First-principles data

rev-vdW-DF2 predicts that a rhombohedral-stacked WS2 bilayer in the AbA BcB configuration (P_⊥ = 1 GPa, sites bottom → top, anions uppercase) (remark: not checked against measurements) has an electrostatic potential jump from the vacuum below to the vacuum above of -76.9 mV, an in-plane rigid-layer mode frequency of 20.6 1/cm, a LB mode frequency (rigid-layer approximation) of 35.2 1/cm, a K-point splitting of the top two valence bands of 87 meV and a site-averaged interlayer electrostatic potential difference φ_upper − φ_lower of -75.5 mV. HSE06-D3(BJ) on r2SCAN+rVV10 geometries predicts that a 5-layer stack of MoS2 in AbA BcB CaC AcA CbC stacking (site order: bottom to top, uppercase = anion) (remark: not checked against measurements) has an electrostatic potential jump from the vacuum below to the vacuum above of -153.6 mV and a 2D electric polarization along the upward surface normal of -1.360 pC/m. HSE06-D3(BJ) on r2SCAN+rVV10 geometries predicts that a 4-monolayer-thick MoSe2 film stacked as AbA BaB AbA BaB (site order: bottom to top, uppercase = anion) (remark: not checked against measurements) has an electrostatic potential jump from the vacuum below to the vacuum above of 0.0 mV and a 2D electric polarization along the upward surface normal of 0.000 pC/m. rev-vdW-DF2 predicts that bilayer α-In2Se3 with AbBcA BaCcB stacking (tetrahedral sides facing away from each other) (with -1% biaxial strain applied, stacking notation starts at the bottom, capitals mark anions) (remark: not checked against measurements; a layer's own planes slip at some shifts, so it may keep its form only by symmetry) has an electrostatic potential jump from the vacuum below to the vacuum above of 30.7 mV, an in-plane rigid-layer mode frequency of 12.7 1/cm, a LB mode frequency (rigid-layer approximation) of 22.0 1/cm and a site-averaged interlayer electrostatic potential difference φ_upper − φ_lower of 31.0 mV. optB86b-vdW gives the AbA CaC stacking configuration of the H-WSTe-on-WSe2 bilayer (Te-W-S, Te facing WSe2) (anion positions in capital letters, lowest plane first, strained to remove the lattice mismatch) (remark: not checked against measurements) an electrostatic potential jump from the vacuum below to the vacuum above of -1270.9 mV, an in-plane rigid-layer mode frequency of 15.1 1/cm and a LB mode frequency (rigid-layer approximation) of 24.7 1/cm. rev-vdW-DF2 gives an antiparallel bilayer of HfS2 on H-MoTe2 midway between AbA BaC and AbA CbA stacking (sites lettered from the bottom, anions in capitals, strained to a common lattice) (remark: not checked against measurements; rough, as the gap is nearly or fully closed) an electrostatic potential jump from the vacuum below to the vacuum above of -300.1 mV. rev-vdW-DF2 predicts that a bilayer of WSSe (S-W-Se from the bottom) on MoSSe (S-Mo-Se from the bottom) in AbA CbC stacking (anion positions in capital letters, lowest plane first, strained to remove the lattice mismatch) (remark: not checked against measurements) has an electrostatic potential jump from the vacuum below to the vacuum above of 1396.9 mV, an in-plane rigid-layer mode frequency of 12.9 1/cm and a LB mode frequency (rigid-layer approximation) of 27.7 1/cm. optB86b-vdW gives a parallel bilayer of CdI2-type CaCl2 on InSe midway between AbbA BcA and AbbA CaB stacking (sites lettered from the bottom, anions in capitals, strained to a common lattice) (remark: not checked against measurements) an electrostatic potential jump from the vacuum below to the vacuum above of 94.2 mV. HSE06-D3(BJ) on r2SCAN+rVV10 geometries gives a stack of α-In2Se3-type In2S3 (fourfold side up), α-In2Se3-type In2S3 (fourfold side down) and α-In2Se3-type In2S3 (fourfold side down) (bottom to top) in AcBbA BaAcB AbBcA stacking (site order: bottom to top, uppercase = anion) (remark: not checked against measurements; rough, as the gap is nearly or fully closed) an electrostatic potential jump from the vacuum below to the vacuum above of -1762.9 mV and a 2D electric polarization along the upward surface normal of -15.609 pC/m. HSE06-D3(BJ) on r2SCAN+rVV10 geometries gives an AbbA CaB-stacked parallel ZrSe2-on-GaSe heterobilayer (anion positions in capital letters, lowest plane first, strained to remove the lattice mismatch) (remark: not checked against measurements) an electrostatic potential jump from the vacuum below to the vacuum above of 27.4 mV. HSE06-D3(BJ) on r2SCAN+rVV10 geometries gives a 5-layer stack of BN in Ab Bc Ca Bc Ab stacking (site order: bottom to top, uppercase = anion) (remark: not checked against measurements) an electrostatic potential jump from the vacuum below to the vacuum above of 0.0 mV and a 2D electric polarization along the upward surface normal of 0.000 pC/m. optB86b-vdW gives a bilayer of H-WSTe (S-W-Te from the bottom) on MoSe2 midway between AbA BaB and AbA CbC stacking (anion positions in capital letters, lowest plane first, strained to remove the lattice mismatch) (remark: not checked against measurements) an electrostatic potential jump from the vacuum below to the vacuum above of 1368.8 mV.